Calculated properties

Calculations on Mo2Si2O7 (space group P2_1/c, No. 14) with r2SCAN+U, at 300 K with vibrations yield a mean atomic volume at T = 300 K including lattice vibrations from r2SCAN with a Hubbard U correction of 11.74 Å3/atom.
With Boltzmann equation in r2SCAN+U, we obtain for MnScAsO6 (space group P312) (temperature: 300) (remark: without scattering by spins) an average lattice thermal conductivity at 300 K (r2SCAN+U) of 17.6 W/mK, a κ_lat along the lowest-conductivity axis (T = 300 K, BTE, r²SCAN+U) of 12.42 W/mK and a κ_lat anisotropy ratio (max/min) at 300 K from BTE calculations using r2SCAN with a Hubbard U correction of 1.62.